Simulation summary

r2SCAN meta-GGA predicts that Pb$_6$PdLa$_2$ (space group Fm$\bar{3}$m, cubic) has a compression modulus of 52 GPa. r2SCAN meta-GGA predicts that Zn$_3$Ni$_4$Te (space group P4/nmm, tetragonal) has a volumetric mass density of 8.13 g cm⁻³, an E$_{hull}$ (compound itself excluded from the hull) of 48 meV per atom, an atomization energy per atom of 3.38 eV/atom and a density of states at the Fermi level of 0.46 per eV per atom. HSE06+D3 gives TiCl$_2$ (space group P6$_3$/mmc, hexagonal) a formation enthalpy of -1.76 eV/atom. When TiCl2 (P-3m1) is measured, the formation enthalpy is -513.8 kJ/mol (298 K). HSEsol gives Mg$_{31}$GeTe$_{24}$S$_8$ (space group Cmm2, orthorhombic) a calculated band gap E$_g$ of 1.43 eV. r²SCAN+rVV10 gives the (0001) facet of Ba$_4$Li$_2$CsAs$_3$ (space group P$\bar{3}$m1, trigonal) a WF of 1.83 eV. r2SCAN meta-GGA gives Zr$_4$GaN$_3$ (space group P6$_3$/mmc, hexagonal) a formation enthalpy of -1.61 eV/atom. r2SCAN meta-GGA gives Co5Al3Ge2 (space group R-3m) an average volume per atom of 11.6 Å^3/atom. r2SCAN meta-GGA predicts that PmB$_6$ (space group Pm$\bar{3}$m, cubic) (remark: 4f moments left out) has a net spin moment of 0.00 μB/atom. r2SCAN meta-GGA predicts that Sc$_4$CO$_3$ (space group I4/mmm, tetragonal) has a net spin moment of 0.00 μB/atom. r²SCAN+rVV10 gives PtBa$_2$Ge$_3$ (space group P$\bar{6}$2m, hexagonal) (no spin) a formation enthalpy of -0.70 eV/atom. r2SCAN meta-GGA predicts that Cr$_3$Al$_2$O$_{12}$ (space group Pbcn, orthorhombic) (temperature: 1000, phases: crystal) has a crystal volume V at T = 1000 K from ab initio MD of 11.77 Å^3/atom. r2SCAN meta-GGA predicts that the (01$\bar{1}$8) facet of Mo$_3$TiC$_4$ (space group R3m, rhombohedral) has a surface energy σ of 2.81 J/m².